formula & space group & system & method & remark & result \\
\hline
gaseous B(SiH3)Cl2 & - & name: dichloro(silyl)borane & ωB97M-V//ωB97X-D3(BJ) & not checked against measurements & vertical ionization energy 10.58 eV; IE_ad 9.70 eV; vertical electron affinity (VEA) 0.35 eV; adiabatic electron affinity (AEA) 0.75 eV; vertical photodetachment energy of the anion 1.22 eV \\
SiH$_{3}$N(C(CH$_{3}$)(NCH(CH$_{3}$)$_{2}$))(CH(CH$_{3}$)$_{2}$)(ads) on CoSi(100) with Co/Si surface termination & - & - & RPBE//rev-vdW-DF2 & the same calculation in rev-vdW-DF2 missed its lab check; some starts fell apart, so it may be short-lived & adsorption energy E$_{ads}$ (negative = bound) -0.24 eV; formation energy ΔE$_{f}$ with respect to gaseous CH$_{4}$, NH$_{3}$, SiH$_{4}$ and H$_{2}$ 8.07 eV \\
non-crystalline InGaZnO$_{4}$ & - & O atom (bonded to 1 In and 2 Ga; 3.95 Å from the defect) at an O vacancy holding two H (charge 0; as two H on metals; the missing O was bonded to 1 In, 1 Ga and 1 Zn; nearest metals Ga at 1.9 Å, Zn at 2.3 Å, In at 2.5 Å, Ga at 2.8 Å and Ga at 3.1 Å) & r2SCAN meta-GGA & such values missed their lab check; a learned potential made the glass; includes a lasting rearrangement of the glass & ¹⁷O quadrupole coupling constant (C_Q) 4.23 MHz; quadrupolar asymmetry parameter η$_{Q}$ 0.12 \\
gas-phase reaction Mg(SiMe3)2 → Mg(SiMe3) + SiMe3 & - & - & a collision-limit estimate on ωB97M-V//PBE0-D3(BJ) & not checked against measurements & upper bound on log10(k∞/s⁻¹) at 200 °C -6.5; upper bound on log10(k∞/s⁻¹) at 300 °C -2.0; upper bound on log10(k∞/s⁻¹) at 400 °C 1.1 \\
an adlayer of CH3 on Al-terminated RuAl(100) & - & 1.07 nm² cell & r2SCAN+rVV10//rev-vdW-DF2 & not checked against measurements & adsorption energy per adsorbate averaged over the adlayer, 0.9 per square nanometre, negative if bound -2.12 eV; adsorption energy per adsorbate averaged over the adlayer, 2.8 per square nanometre, negative if bound -2.10 eV; adsorption energy per adsorbate averaged over the adlayer, 5.6 per square nanometre, negative if bound -2.07 eV; adsorption energy per adsorbate averaged over the adlayer, 6.5 per square nanometre, negative if bound -2.03 eV; adsorption energy per adsorbate averaged over the adlayer, 7.4 per square nanometre, negative if bound -1.98 eV; adsorption energy per adsorbate averaged over the adlayer, 8.4 per square nanometre, negative if bound -1.91 eV \\
amorphous 1:1:4 indium-gallium-zinc oxide & - & O atom (neighbours Zn at 1.97 Å (which has 4 O), Zn at 1.99 Å (4 O), Zn at 2.01 Å (4 O), Zn at 2.03 Å (4 O)), defect-free, quenched sample 3, 1 eV broadening, energy scale calibrated to ZnO's measured peak & r2SCAN with a full core hole & not checked against measurements; a learned potential made the glass & X-ray absorption cross-section σ at O K-edge peak 1 of 2 1.45 Mb; σ$_{abs}$ at O K-edge peak 2 of 2 0.48 Mb \\
non-crystalline TiO$_{2}$ with 4.1 surface OH groups per square nanometer & - & tricarbonyl(trimethylenemethane)ruthenium adsorbed on a full inhibitor layer of 3-hexyne (bound by hexyne + H* → C6H11*; 2.7 per nm²), 1.46 nm² cell & r2SCAN+rVV10 & not checked against measurements; one patch of a glass that a learned potential made & adsorption energy for molecular (undissociated) adsorption, negative if favourable -0.49 eV \\
amorphous 1:1:2 indium-gallium-zinc oxide & - & O atom (bonded to 3 In and 1 Zn at 2.12 to 2.21 Å), defect-free, quenched sample 6 & LAK on r2SCAN geometries & such values missed their lab check; a learned potential made the glass & ¹⁷O quadrupole coupling constant (C_Q) 2.48 MHz \\
4H-Ag & P63/mmc & averaged over orientations, single crystal with fully diffuse surfaces & RPBE + a Boltzmann size-effect model & - & thin-film resistivity at 295 K and 5 nm thickness 9.66 uOhm cm; thin-film resistivity at 295 K and 10 nm thickness 6.34 uOhm cm; thin-film resistivity at 295 K and 20 nm thickness 4.45 uOhm cm; thin-film resistivity at 295 K and 50 nm thickness 3.18 uOhm cm \\
Cu solute atom at the Σ9 (221) symmetric tilt grain boundary about the [1-10] axis in body-centred cubic Mo & - & most stable site, one solute atom per 0.89 nm² & r2SCAN meta-GGA & - & minimum Cu-Mo distance from the solute 2.41 angstrom; Bader charge of solute Cu -0.63 e; Voronoi cell volume of the Cu solute 14.2 Å³ \\
amorphous 1:3:6 indium-gallium-zinc oxide & - & Zn atom (bonded to 4 O; 3.51 Å from the defect) at an O vacancy (charge +2; the missing O was bonded to 2 Ga and 1 Zn; nearest metals Ga at 1.8 Å, Zn at 2.0 Å, Ga at 2.7 Å, Zn at 3.0 Å and Zn at 3.5 Å) & r2SCAN meta-GGA & such values missed their lab check; a learned potential made the glass; includes a lasting rearrangement of the glass & electric quadrupole interaction constant C_Q(⁶⁷Zn) 28.3 MHz; quadrupolar asymmetry parameter η$_{Q}$ 0.65 \\
cyclic C(CHC)CHCHCHCH adsorbed on the Ru(10-11) surface & - & - & optB88-vdW//rev-vdW-DF2 & the same calculation in rev-vdW-DF2 missed its lab check & formation energy with CH$_{4}$(g) and H$_{2}$(g) as reference states 5.42 eV \\
GaN:S (P6₃mc) with [S] = 9.2×10²⁰ cm⁻³ (2.08% of N sites) & - & periodic array of neutral dopants, at the undoped r2SCAN lattice, no spin-orbit coupling & HSE06 on r2SCAN geometries & this method missed its lab check & calculated E$_{g}$(doped) − E$_{g}$(undoped), taken between host-like band edges -0.063 eV \\
amorphous 10:1:1 indium-gallium-zinc oxide & - & O atom (bonded to 3 In and 1 Zn; 3.51 Å from the defect) at an O vacancy holding one H (charge -1; as H on metal; the missing O was bonded to 4 In; nearest metals In at 1.7 Å, In at 1.9 Å, In at 2.2 Å, In at 3.1 Å and In at 3.7 Å) & HSE06 on r2SCAN geometries & such values missed their lab check; a learned potential made the glass; it may ionize in a larger cell; metals trap two of the electrons, and in HSE06 such forms are almost never as stable as charge +1 & ¹⁷O quadrupole coupling constant (C_Q) 3.44 MHz \\
Ga1 N1 & F-43m, cubic & (111) CTB, a rotation twin, repeated every 34 Å & HSE06 on r2SCAN geometries & not checked against measurements; a shift away from the gap comes only from the repetition & calculated band gap reduction -0.006 eV; ΔE$_{v}$ relative to the perfect crystal 0.007 eV; conduction band minimum relative to that of the pristine bulk 0.013 eV \\
Si & Fd-3m & ordered alloy with Ge on 1 of 32 Si sites, neutral Si31Ge cell of symmetry I-43m, in shear on (111) along [11-2], other stresses relaxed & r2SCAN meta-GGA & - & strain energy at 21% shear strain 132.5 meV/atom; strain energy at 24.5% shear strain 170.5 meV/atom; strain energy at 28% shear strain 210.5 meV/atom; strain energy at 31.5% shear strain 252.4 meV/atom; strain energy at 33.2% shear strain 273.6 meV/atom; strain energy at 34.1% shear strain 284.0 meV/atom \\
the reactant complex of the gas-phase abstraction Ru(C2H5)Cp(CO)2 + Cl → Ru(C2H4)Cp(CO)2 + HCl & - & doublet & PW6B95-D3(BJ)//ωB97X-D3(BJ) & not checked against measurements & ΔH(298 K) relative to separated reactants -92.8 kJ/mol \\
the gas-phase dissociative electron attachment e⁻ + AlH2(NEtMe) → AlH2 + NEtMe⁻ & - & - & r2SCAN-D4//ωB97X-D3(BJ) & not checked against measurements & 0 K thermochemical threshold energy 3.23 eV \\
α-quartz GeO$_{2}$ & P3$_{1}$21, trigonal & H$_{\mathrm{i}}$ defect, in the lowest form on its migration path & r2SCAN meta-GGA & a rival form or path lies close; not checked against measurements & lowest eigenvalue of the elastic dipole tensor in charge state +1, with the Fermi level at the VBM (positive for lattice expansion) -2.1 eV; middle principal elastic dipole moment at charge +1, Fermi level at VBM (sign convention: positive expands the crystal) 0.4 eV; largest principal value of the elastic dipole tensor in charge state +1 with the Fermi level at the VBM (positive for lattice expansion) 2.1 eV \\
second transition state in the aqueous cleavage of the Si-N bond of Si(NHSiH3)2(NH2)-NHSiH3 (a cluster model of silicon nitride) by water & - & 3 further explicit waters, in pure water, associative path; at this point: 2 H transfers & ωB97M-V/SMD//B3LYP-D4 & - & Wiberg bond index of the Si–N bond to the leaving group 0.50; intrinsic atomic orbital partial charge on the central silicon atom 1.72 e; IAO charge on the leaving N -1.03 e \\
amorphous HfO2 with 6.7 OH per nm² & - & reaction O-H* + Hf(NMe2)4 → O-Hf(NMe2)3* + HNMe2 (Hf(NMe2)4 = tetrakis(dimethylamido)hafnium) at a full inhibitor layer of methanethiol (bound by MeSH + OH* → CH3S* + H2O; 3.3 per nm²), less one molecule per cell,, 1.19 nm² cell, gas at 10 Pa & transition-state theory on rev-vdW-DF2//r2SCAN+rVV10 & not checked against measurements; one patch of a glass that a learned potential made; with estimated vibrations & common logarithm of the net per-site reaction rate in s⁻¹ at 150 °C, competition from other reactions ignored 4.1; common logarithm of the net per-site reaction rate in s⁻¹ at 250 °C, competition from other reactions ignored 4.0; common logarithm of the net per-site reaction rate in s⁻¹ at 350 °C, competition from other reactions ignored 2.7 \\
gaseous CrOF4⁻ & - & doublet, anion of: tetrafluorooxochromium & ωB97X-D3(BJ) & - & ZPE 0.353 eV; minimum harmonic frequency ω$_{min}$ 84 cm^-1; highest harmonic vibrational frequency 1173 cm^-1 \\
beta-Si$_{3}$N$_{4}$ & P6$_{3}$/m, hexagonal & H$_{\mathrm{i}}$–C$_{\mathrm{Si}}$, charge +1, atom: N with 1 H at 1.01 Å and 2 Si at 1.70 Å, 1.0 Å from the defect & PBEsol ΔSCF on r2SCAN geometries & such values missed their lab check & ΔE$_{B}$(N 1s) relative to the same site in the perfect lattice 0.30 eV; N 1s binding energy minus its site-averaged value in the defect-free lattice 0.01 eV \\
tetragonal (P42/nmc) phase of Hf$_{0.5}$Zr$_{0.5}$O$_{2}$ with cation-site Nb on 6.25% of cation sites and anion-site N on 3.12% of anion sites & - & stress-free, one quasi-random Hf15Zr15Nb2O62N2 cell & r2SCAN+rVV10 & - & ECN(O) 3.2; average bond length of O 2.134 angstrom; ECN(N) 2.6; average bond length of N 2.023 angstrom \\
Al–V pair (neutral atoms, isolated) & - & lowest electronic state found, spin-unrestricted & scalar-relativistic Hartree-Fock & unlike r2SCAN's & net unpaired electron count at an internuclear distance of 1.5 Å 6; net unpaired electron count at an internuclear distance of 1.6 Å 6 \\
TiAl thermal ALD recipe (substrate: Al-terminated γ-TiAl(110), pulse order: Ti(CH$_{3}$)Cl$_{3}$, Al(CH$_{3}$)$_{2}$Cl, H$_{2}$) & - & doses: 10 Pa for 2 s then 100 Pa for 10 s then 100 Pa for 10 s, with 5 s purges & a mean-field microkinetic model on RPBE//rev-vdW-DF2 (worse than guessing on published processes) & this model missed its lab check; growth from the precursor alone may be false; the model has no sink for the precursor's carbon, so any that stays limits growth; saturation is unsure, as dense layers rebuild the surface; no growth of TiAl, with solid C favoured; that may be false, as this functional puts deposition too far uphill; the precursor alone deposits more if its residues can form a compound; not yet steady & net Al growth per cycle at 300 °C 0.095 atoms/nm²; net Ti growth per cycle at 300 °C 0.00 atoms/nm²; net Al growth per cycle at 400 °C 0.00 atoms/nm²; net Ti growth per cycle at 400 °C 0.00 atoms/nm² \\
TiO$_{2}$ in the rutile structure with Ga on 2 of the Ti sites and 1 O site left vacant in 8 formula units & - & lowest arrangement found, (001) film at -2% biaxial strain, space group Cm & HSE06 on r2SCAN+rVV10 geometries & not checked against measurements & calculated electronic band gap 3.69 eV \\
LiF(100) & - & ligand transfer F* + AlCl(CH3)2 → CH3* + AlFCl(CH3), which hands CH3 to a top Li atom (originally bonded to 5 F), 1.18 nm² cell & RPBE//r2SCAN+rVV10 & r2SCAN+rVV10 missed its lab check on barriers; a higher saddle may lie on the way; a lower path may exist & energy barrier from the adsorbed state 2.28 eV; E$_{TS}$ − E$_{separated}$ reactants 1.82 eV; reverse activation barrier relative to the adsorbed products 0.78 eV; overall barrier including desorption (largest rise from any state to a later one) 2.28 eV \\
C1 Ta1 & Fm-3m, cubic & Au$_{\mathrm{C}}$ defect, rich limits set by the pure elements or spontaneous vacancies, ignoring other compounds & PBEsol on r2SCAN geometries & not checked against measurements & solution energy of Au under Ta-rich conditions, relative to bulk Au 4.91 eV; solution energy of Au under C-rich conditions, relative to bulk Au 5.34 eV \\
gas-phase abstraction Ru(C2H5)Cp(CO)2 + H → Ru(C2H4)Cp(CO)2 + H2 & - & - & ωB97X-D3(BJ) & - & ΔS$_{rxn}$ at 298 K and 1 bar 28.7 J/(mol K); zero-point vibrational energy contribution to the heat of reaction -12.6 kJ/mol \\
polar o-ZrO$_{2}$ co-doped on the cation sublattice with Mg (3.12%) and Nb (6.25%) & - & stress-free, one quasi-random Zr29Nb2MgO64 cell & DFT-LDA & not checked against measurements & calculated electronic band gap (counting any defect levels) 3.14 eV \\
amorphous indium gallium zinc oxide (In:Ga:Zn = 4:2:3 in atomic ratio) with interstitial oxygen & - & at a site where it rests at charge 0 as a peroxide ion, with O bonded to Ga at 1.96 Å, Zn at 2.07 Å, and O bonded to Zn at 2.19 Å, In at 2.29 Å, In at 2.37 Å, Fermi level at the conduction band minimum, against ½O2 & HSE06 (relaxed in HSE06) & a learned potential made the glass; not checked against measurements, and a related check on crystals missed; one site in one model & energy of formation for charge state 0 0.77 eV; energy of formation for charge state -1 0.78 eV; energy of formation for charge state -2 -0.15 eV \\